- ScInN2 (R-3m), C substituting for N (next to 6 In), 6.25% C: AM05 calculated maximum bandgap in the neighbourhood of the Fermi energy 0.590 eV, calculated energy gap between occupied and unoccupied states 0.000 eV
- monoclinic Bi3SbTe6 (Cm, No. 8): PBE+D3(BJ) formation energy from the elements -0.2 eV atom⁻¹
- tetragonal AgTeSe2 (I4/mmm, No. 139): WC (remark: doubtful: it includes the strain energy of another functional's geometry) formation energy from the elements 0.0 eV atom⁻¹
- monoclinic HfO2 (P21/c), (001) surface, 10.4 Å film: HSE06@PBE calculated Eg 5.6 eV [experiment: bulk HfO2 (monoclinic, P21/c): band gap 5.7 eV]
- hexagonal ZrTi2 (P6/mmm, No. 191): DFT-PBEsol V/N 19 A^3/atom
- NiCu2, film, in (010) orientation,, thickness ~11 Å, Ag replacing the outermost Cu atoms: DFT-PBEsol DOS within ~0.2 eV of EF 0.740 states/eV per atom, spin polarization around the Fermi energy -20.80 %
- monoclinic Ge6Si (C2/m, No. 12): DFT-PBE formation energy from the elements 0.0 eV atom⁻¹
- CGe4Si7 (Cm), neutral Ge interstitial, 36-atom cell: GFN1-xTB (tight binding) DOS within ~0.4 eV of EF 0.124 states/eV per atom
- PtPd, film, in (101) orientation,, roughly 14 Å in thickness, corresponding to a {111} face of the cubic parent: DFT-PBEsol work function Φ 5.6 eV
- InN (indium(III) nitride), (10-10) face, 6.1-Å-thick slab: DFT-PBE (remark: doubtful: it includes the strain energy of another functional's geometry) specific surface energy 1.2 J/m2
- Au (Fm-3m): vdW-DF (remark: doubtful) DOS within ~0.4 eV of EF 0.332 states/eV per atom
- triclinic K4ZnCd3O6 (P1, No. 1): DFT-HSE06 (remark: doubtful: it includes the strain energy of another functional's geometry) mixing energy relative to K2Cd2O3 and K2Zn2O3 in the P21/c structure 1.321 meV/atom
- orthorhombic FeNiB2 (Amm2, No. 38): DFT-PBEsol unit-cell edge length a 2.991 Å, lattice parameter b 2.854 Å, lattice parameter c 7.270 Å, calculated density 7.284 g/cc, avg. NN distance rNN 1.951 Å, smallest interatomic separation 1.824 Å
- Sb2SeTe2, nanosheet: DFT-PBEsol unit-cell edge length a 4.159 Å, thickness d from the bottommost to the topmost atom 7.032 Å
- trigonal TaTi5C4Si2 (P3m1, No. 156): DFT-PBE (remark: doubtful: it includes the strain energy of another functional's geometry) formation energy from the elements -0.8 eV atom⁻¹
- orthorhombic ZrO2 (zirconium dioxide) (Pca21, No. 29), (100) face, 10.6-Å-thick slab: DFT-PBE (remark: doubtful: the cells may differ in a second way, such as a distortion that only some of them made, so their differences needn't come from the stated change) IP 7.1 eV
- SnGe3 (Pmn21), (100) surface, 4.2 Å film, hydrogen-capped: DFT-PBE CBM depth below vacuum 2.9 eV
- trigonal WSSe (P-3m1, No. 164), nanosheet, layer count 2: DFT-PBE CBM depth below vacuum 3.4 eV
- rhombohedral K4TaNb3S12 (R3m, No. 160): PET-MAD-S 1.6 (machine-learned potential) maximum zone-centre vibrational frequency of the computational cell 478.0 cm-1
- monoclinic HgMg4ZnS4Se2 (Cm, No. 8), Bi on the S site (site 1 of 4), 1 out of 8: DFT (LDA) (remark: doubtful: the moment doesn't fit the electron count, so bands are partly filled on this k-mesh) net magnetic moment of the simulation cell (spin only) 0.900 μ_B, largest atomic spin magnetic moment 0.479 μ_B
- In2SiS (R3m), (11-20) surface, 8.5 Å film: DFT (LDA) avg. NN distance rNN 2.532 Å, slab thickness d between the centres of the outermost atoms 7.615 Å, smallest interatomic separation 2.476 Å
- BiSbSe3 (R3m), sheet, 2 layers: DFT-HSE06 calculated Eg 0.7 eV
- orthorhombic Li3Ag3Sn2 (Pmmm, No. 47), Au on the Li site (next to 6 Ag, 2 Li and 4 Sn), 1 out of 12: DFT-PBEsol unit-cell edge length a 4.134 Å, lattice parameter b 4.197 Å, lattice parameter c 8.065 Å, avg. dopant–NN distance (12 neighbors) 2.919 Å, atomic volume change ΔΩ/Ω0 0.153 %
- orthorhombic Sn2SiGeO8 (Pmmm, No. 47): DFT-r2SCAN V/N 10 A^3/atom